Calculated properties

[DFT-r2SCAN] monoclinic gallium(III) oxide, C_{O}–C_{O}, charge +2, at a 3-fold site of O, C1 symmetry, atom: the other of the defect's two C, with 1 C and 1 Ga as neighbours: C-C-Ga angle = 137 degrees